DFT results

hybrid DFT (HSE06) run on TaNbPb2O6 (#123), at p = 12 GPa finished: density of states within about 0.2 eV of the Fermi level = 0.266 states/eV per atom
WC run on GaCoFeV (#216) finished: density of states within about 0.2 eV of the Fermi level = 0.806 states/eV per atom, mean Fermi velocity = 1.497 10⁵ m/s, spin polarisation near the Fermi level = 83.23 %, largest spin moment on one atom = 0.556 μB
revTPSS run on SnAlZnSc (#47) finished: density of states within about 0.2 eV of the Fermi level = 0.431 states/eV per atom, mean Fermi velocity = 6.245 10⁵ m/s
rev-vdW-DF2 run on HgMgSe2 (Pmmn) finished: density of states within about 0.2 eV of the Fermi level = 0.230 states/eV per atom
DFT (PBEsol) run on niobium monosulfide (NbS) (#187) finished: density of states within about 0.2 eV of the Fermi level = 0.603 states/eV per atom, mean Fermi velocity = 5.784 10⁵ m/s
DFT (PBEsol) run on CrZr4N5 (#166) finished: density of states within about 0.2 eV of the Fermi level = 0.311 states/eV per atom, spin polarisation near the Fermi level = -15.29 %, largest spin moment on one atom = 1.800 μB
OFR2 run on AuPdV (#47), -2% strain applied along the [001] axis finished: density of states within about 0.2 eV of the Fermi level = 0.732 states/eV per atom
LAK run on B2 ruthenium aluminide, biaxial ε∥ = -0.8%, (110) plane finished: density of states within about 0.2 eV of the Fermi level = 0.753 states/eV per atom, mean Fermi velocity = 5.819 10⁵ m/s, energy relative to the unstrained cell = 2.208 meV/atom, mean in-plane stress, positive in tension = -3.326 GPa
PBEsol+D3(BJ) run on gray arsenic, at p = 1 GPa finished: density of states within about 0.2 eV of the Fermi level = 0.082 states/eV per atom
TM run on Ag3Ru4 (R-3m) finished: density of states within about 0.2 eV of the Fermi level = 0.990 states/eV per atom
DFT (PBEsol) run on Ag4Au5Zn (P2/m), -0.5% uniaxial strain along [100] finished: density of states within about 0.2 eV of the Fermi level = 0.281 states/eV per atom, energy relative to the unstrained cell = 0.179 meV/atom, uniaxial stress, positive in tension = -0.585 GPa
DFT-LDA run on Sn2SiGe5C2 (Cm), -1% biaxial strain in the (001) plane finished: density of states within about 0.2 eV of the Fermi level = 0.102 states/eV per atom
DFT (r2SCAN) run on RuMn5 (#189) finished: density of states within about 0.2 eV of the Fermi level = 1.211 states/eV per atom
DFT (r2SCAN) run on Ag9Pt (Pmmm) (remark: doubtful: the k-mesh, or the interpolation on it, may be too coarse) finished: density of states within about 0.2 eV of the Fermi level = 0.294 states/eV per atom
hybrid DFT (HSE06) run on Ga2Cu3Ni3 (#47), biaxial ε∥ = +3%, (010) plane finished: density of states within about 0.2 eV of the Fermi level = 0.202 states/eV per atom
vdW-DF-cx run on InPd5 (#65), under +1.2% shear between [010] and [100] finished: density of states within about 0.2 eV of the Fermi level = 0.900 states/eV per atom
hybrid DFT (HSE06) run on Re2NbSe2Te4 (#156) finished: density of states within about 0.2 eV of the Fermi level = 0.382 states/eV per atom, spin polarisation near the Fermi level = 22.58 %, largest spin moment on one atom = 0.970 μB
DFT-LDA run on Ir8Zr (#139) finished: density of states within about 0.2 eV of the Fermi level = 1.119 states/eV per atom
DFT-LDA run on SnHfS3Se (#8), -0.8% strain applied along the [010] axis finished: density of states within about 0.2 eV of the Fermi level = 0.176 states/eV per atom
hybrid DFT (HSE06) run on IrHf (#123), same cell size and shape as NbIr finished: density of states within about 0.2 eV of the Fermi level = 0.514 states/eV per atom, mean Fermi velocity = 8.693 10⁵ m/s
hybrid DFT (HSE06) run on ordered Ba0.5Sr0.5Sn2 (#10) finished: density of states within about 0.2 eV of the Fermi level = 0.048 states/eV per atom
TM run on NiV2HfSi2 (#166) finished: density of states within about 0.2 eV of the Fermi level = 0.968 states/eV per atom
BEEF-vdW run on Pd5Mn (#38) finished: density of states within about 0.2 eV of the Fermi level = 1.188 states/eV per atom, spin polarisation near the Fermi level = -1.52 %, largest spin moment on one atom = 3.916 μB
DFT-LDA run on ZnSnSSe (#186), same cell size and shape as HgZnSSe finished: density of states within about 0.2 eV of the Fermi level = 0.054 states/eV per atom
DFT-LDA run on In3PAs2 (#71) finished: density of states within about 0.2 eV of the Fermi level = 0.532 states/eV per atom
DFT-LDA run on Ni4Nb (#87) finished: density of states within about 0.2 eV of the Fermi level = 1.112 states/eV per atom
DFT (PBEsol) run on In4NAs3 (#156), +3% strain applied along the [0001] axis finished: density of states within about 0.2 eV of the Fermi level = 0.126 states/eV per atom, energy relative to the unstrained cell = 6.552 meV/atom, uniaxial stress, positive in tension = 2.831 GPa
DFT (r2SCAN) run on Sc2Mn2Ga2C (C2/m), at 5 GPa finished: density of states within about 0.2 eV of the Fermi level = 0.454 states/eV per atom
DFT (PBEsol) run on Mo4TaZr (#65) finished: density of states within about 0.2 eV of the Fermi level = 0.537 states/eV per atom
r²SCAN-L run on TaTlCsCl6 (#156), biaxial ε∥ = -3%, (0001) plane finished: density of states within about 0.2 eV of the Fermi level = 1.048 states/eV per atom, energy relative to the unstrained cell = 10.21 meV/atom, mean in-plane stress, positive in tension = -1.752 GPa
LDA (VWN) run on SnAg2 (#63), same cell size and shape as Ag2Al finished: density of states within about 0.2 eV of the Fermi level = 0.233 states/eV per atom
DFT (PBEsol) run on Nb2V3 (#166) finished: density of states within about 0.2 eV of the Fermi level = 1.661 states/eV per atom